Simulation summary

When the Mn_{Ga} defect in wurtzite gallium nitride (charge +1, spin 3/2, about Cs symmetry, nucleus: Mn with 4 N at 1.87 to 1.91 Å, part of the defect and with the most spin) is calculated with DD-PBE0 on HSE06 geometries (remark: not checked against measurements), the ⁵⁵Mn quadrupole coupling constant CQ is 72.8 MHz.